Simulation summary

compound; space group; system; theory; remark; result
Cs5AuO2Te; No. 123; uniaxially strained by +0.75% along [001]; revTPSS; -; "onset of strong absorption (10 per μm) 2.801 eV; reflectance at 589 nm 13.76 %; refractive index at 589 nm 2.178; extinction coefficient at 589 nm 0.053; refractive index at 193 nm 1.445; extinction coefficient at 193 nm 0.967"
Ca5S4Se; C2/m; -; PET-OMat-S (machine-learned potential); -; lowest optical phonon at the zone centre (negative if imaginary) 99.57 cm⁻¹
1T-hafnium diselenide; -; -; r²SCAN+D3(BJ); without LO-TO splitting; highest zone-center phonon frequency 223 cm⁻¹
Ni2Cu5; C2/c; -; PBEsol; -; theoretical band gap 0.0 eV